{"formula": "WMo3Cu2Al10", "sg": "Cmmm, no. 65", "case": "neutral molybdenum on the aluminum site (Mo_Al) (next to 6 Al, 2 Cu, 2 Mo and 2 W), 32-atom simulation cell", "xc": "PBEsol", "electronic density of states near the Fermi level (within about 0.4 eV) [states/eV per atom]": 0.343}
{"formula": "In5Ga2As2Sb5", "sg": "R3m", "xc": "LDA", "electronic density of states near the Fermi level (within about 0.4 eV) [states/eV per atom]": 0.073}
{"formula": "Sr2MnFeO6", "sg": "P4/mmm, no. 123", "case": "neutral interstitial boron atom (B_i), 40-atom simulation cell", "xc": "r2SCAN", "electronic density of states near the Fermi level (within about 0.4 eV) [states/eV per atom]": 0.115, "spin polarisation of the electronic states near the Fermi level [%]": 23.14, "net spin magnetization integrated over the cell [Bohr magnetons]": 30.86, "maximum local spin moment [Bohr magnetons]": 3.614}
{"formula": "V5B2Ge", "sg": "I4/mcm, no. 140", "xc": "HSE06", "electronic density of states near the Fermi level (within about 0.4 eV) [states/eV per atom]": 0.322}
{"formula": "Ga3BN2As2", "sg": "Cm, no. 8", "case": "neutral vacant gallium site (Va_Ga) (site 3 of 3), 32-atom simulation cell", "xc": "LDA", "electronic density of states near the Fermi level (within about 0.4 eV) [states/eV per atom]": 0.123}
{"formula": "SrLaTi2O6", "sg": "I-42m, no. 121", "xc": "HSEsol", "electronic density of states near the Fermi level (within about 0.4 eV) [states/eV per atom]": 0.239}
{"formula": "Hf2Zr2Al3", "sg": "Cmmm", "case": "neutral Zr vacancy, 28-atom cell", "xc": "PBEsol", "electronic density of states near the Fermi level (within about 0.4 eV) [states/eV per atom]": 0.702}
{"formula": "K2TaSnO6", "sg": "Fm-3m", "xc": "HISS", "electronic density of states near the Fermi level (within about 0.4 eV) [states/eV per atom]": 0.418}
{"formula": "MgRhZn", "sg": "I4mm, no. 107", "case": "cadmium-on-magnesium substitution (Cd_Mg), 1/9 substitution", "xc": "r2SCAN", "electronic density of states near the Fermi level (within about 0.4 eV) [states/eV per atom]": 0.272}
{"formula": "Cs3PtO4", "sg": "I4/mmm, no. 139", "xc": "BEEF-vdW", "electronic density of states near the Fermi level (within about 0.4 eV) [states/eV per atom]": 0.959}
{"formula": "TiNbZn2", "sg": "P4/mmm, no. 123", "xc": "r²SCAN+SOC", "electronic density of states near the Fermi level (within about 0.4 eV) [states/eV per atom]": 0.642}
{"formula": "TaRh2Ni", "sg": "I4/mmm, no. 139", "case": "neutral vacant nickel site (Va_Ni), 32-atom simulation cell", "xc": "r2SCAN", "electronic density of states near the Fermi level (within about 0.4 eV) [states/eV per atom]": 0.946}
{"formula": "Rh3Co7", "sg": "P-6m2, no. 187", "case": "zinc-on-cobalt substitution (Zn_Co) (site 3 of 4), 14.3% Zn-doped", "xc": "r2SCAN", "electronic density of states near the Fermi level (within about 0.4 eV) [states/eV per atom]": 0.793, "spin polarisation of the electronic states near the Fermi level [%]": -50.03, "net spin magnetization integrated over the cell [Bohr magnetons]": 12.5, "maximum local spin moment [Bohr magnetons]": 1.965}
{"formula": "La6IrCoPt2", "sg": "R3, no. 146", "case": "yttrium-on-lanthanum substitution (Y_La) (site 2 of 2), 1/24 substitution", "xc": "HSE06", "electronic density of states near the Fermi level (within about 0.4 eV) [states/eV per atom]": 0.628}
{"formula": "Y3PdAl5", "sg": "P31m, no. 157", "case": "neutral palladium on the yttrium site (Pd_Y), 27-atom simulation cell", "xc": "r2SCAN", "electronic density of states near the Fermi level (within about 0.4 eV) [states/eV per atom]": 0.418}
{"formula": "Ba6NiCu", "sg": "P-31c, no. 163", "case": "zinc-on-nickel substitution (Zn_Ni), 1/4 substitution", "xc": "HSE06", "electronic density of states near the Fermi level (within about 0.4 eV) [states/eV per atom]": 0.913}